Calculated properties

| Formula | Space group | Case | Theory | avg. 1NN radial relaxation around the defect (+ outward, − inward) [Å] | Maximum change in position of a host atom [Å] |
|---|---|---|---|---|---|
| TaWMo2S8 | P3m1, trigonal | Ta_Mo^0 (site 1 of 2), 36-atom supercell | r²SCAN+D3(BJ) | 0.028 | 0.031 |
| CuZnS2 | P-4m2, tetragonal | Zn_Cu^0, 32-atom supercell | r²SCAN | 0.053 | 0.054 |
| InGa3Se3S | P3m1 | neutral Ga vacancy (next to 1 Ga and 3 S), under +2% of biaxial strain in the (0001) plane (on the ordered crystal's own axes), 32-atom cell | PBE+D3(BJ) | 0.198 | 1.031 |
| Zr2GeSiS2 | P-4m2, tetragonal | V_Zr^0, 24-atom supercell | GGA-PBEsol | -0.010 | 0.103 |